| crystal | space group | case | theory | remark | result |
|---|---|---|---|---|---|
| TaZr3Te8 | R-3m | - | rVV10 | - | min. optical phonon freq. at Γ (imag. as negative) 49.49 cm⁻¹ |
| AlInZn3Se6 | R3 | - | HSE06 | - | computed largest gap near E_F 2.315 eV; computed gap between the highest occupied and lowest unoccupied levels 2.315 eV |
| In2AuNi | P-3m1 | (11-20) slab, 8.3 Å thick | HSE06 | - | computed energy gap 0.00 eV |
| U2CoPtSn | Pmc21 | - | SevenNet-0 (machine-learned potential) | doubtful: it relaxed to a cell whose proportions differ from the given one's by over 8% | B_0 127 GPa |
| Al2Mg6Sr | P4/mmm | - | OFR2 | - | DOS within ~0.4 eV of E_F 0.444 states/eV per atom |
| Co2Mn2SiGe | P-6m2 | (11-20) slab, 4.0 Å thick | LDA | - | magnetization M 1.08 Bohr magnetons per atom |
| SnCd3Se4 | I-42m | - | r2SCAN | - | directionally averaged hole effective mass (harmonic mean) 0.770 m0 |
| In2Te5 | C2/m | ultrathin sheet, 2-layer | HSE06+D3 | - | computed energy gap 1.56 eV |
| FeSeS | P2_1/c | V(Fe)×, relative to the pure elements, supercell of 24 atoms | SevenNet-l3i5 (machine-learned potential) | - | formation energy E_f 2.20 eV |
| Au12Ge | Im-3 | Ga substituting for Au, 1 in 24 | WC | - | DOS within ~0.4 eV of E_F 0.320 states/eV per atom |
| GaMg2Ba2 | P-1 | Cd(Ga), sublattice concentration 1/6 | r2SCAN | - | DOS within ~0.4 eV of E_F 0.660 states/eV per atom |
| SnSc4C2Se | P-6m2 | (11-20) slab, 8.5 Å thick | r2SCAN | - | surface formation energy 1.52 J/m^2 |
| FeAs4 | C2/m | Se(As) (next to 3 As and 1 Fe), sublattice concentration 1/24 | r2SCAN | - | computed largest gap near E_F 0.203 eV; computed gap between the highest occupied and lowest unoccupied levels 0.000 eV |
| MnRhSb | F-43m | (110) surface, 6.4 Å film | r2SCAN | - | mean nearest-neighbour distance 2.580 Å; z_max − z_min of the slab's atomic positions 4.401 Å; shortest nearest-neighbor distance 2.522 Å |
| cubic antiperovskite ZnFe3C | - | - | r²SCAN+rVV10 | - | DOS within ~0.4 eV of E_F 0.794 states/eV per atom; electron spin polarization in an energy window around E_F -56.77 %; largest local spin magnetic moment μ_spin 2.384 Bohr magnetons |
| Cu3AsS4 | P-43m | V(Cu)×, supercell size: 32 atoms | PBEsol | - | average outward movement of the atoms coordinating the defect site -0.057 Å; largest displacement of a host atom 0.125 Å |
| La4SbTe7 | P-4m2 | - | rMS-RPBEl | doubtful | DOS within ~0.4 eV of E_F 0.192 states/eV per atom |
| RbLi2F3 | Immm | (100) surface, 5.8 Å film | HSE06 | - | conduction band minimum below the vacuum level 0.83 eV |
| NiAs-type TiSe | - | (11-20) slab, 5.0 Å thick | HSE06 | - | work function φ 3.76 eV |
| TaHf7C6N2 | Cm | V(Hf)× (site 1 of 7), supercell size: 48 atoms | HSE06 | - | DOS within ~0.4 eV of E_F 0.139 states/eV per atom |
| Sn4CdTe5 | I4/mmm | V(Te)× (next to 1 Cd and 5 Sn), relative to the pure elements, supercell of 50 atoms | PBEsol | - | formation energy E_f 1.99 eV |
| Pt2YBa | P4/mmm | - | PBEsol+SOC | - | DOS within ~0.2 eV of E_F 0.485 states/eV per atom; average electron speed at the Fermi level 5.352 10⁵ m/s |
| SnGeS3 | P21/c | - | r²SCAN+rVV10 | - | conduction-band effective mass 1.05 m0 |
| La8As4SbP3 | I4/mmm | - | PET-MAD-S 1.6 (machine-learned potential) | - | transverse acoustic velocity v_T in polycrystalline form 2.720 km/s; θ_D from the mean sound velocity 290.9 K |
| Ag6SiSO8 | I4_1/amd | Cu(Ag) (5-fold site), sublattice concentration 1/12 | r2SCAN | - | energy of substitution -0.36 eV |
| Ni2NdP2 | I4/mmm | - | PBEsol+DMFT | - | maximum dynamically screened moment of a d shell in the paramagnetic state 0.043 Bohr magnetons; maximum short-time (τ = 0) d-shell moment 0.972 Bohr magnetons |
| AuRb4ICl2 | P2/m | V(I)×, supercell size: 32 atoms | LDA | doubtful | total spin magnetic moment of the cell 0.478 Bohr magnetons; largest local spin magnetic moment μ_spin 0.045 Bohr magnetons |
| rock-salt HfC | Fm-3m | - | LDA | - | DOS within ~0.4 eV of E_F 0.149 states/eV per atom |
| Pt7Ba3B2 | C2/m | - | vdW-DF2 | - | DOS within ~0.4 eV of E_F 0.283 states/eV per atom |
| MoNb2ZrS8 | Pmm2 | - | vdW-DF-C09 | doubtful: it includes the strain energy of another functional's geometry | heat of formation -1.42 eV/atom |
| Sc3Si5 | P31m | Al(Si) (6-fold site), sublattice concentration 1/15 | r²SCAN-L | - | DOS within ~0.4 eV of E_F 0.354 states/eV per atom |
| Al2Mn2V3 | R-3m | - | r2SCAN | doubtful | heat of formation -0.27 eV/atom |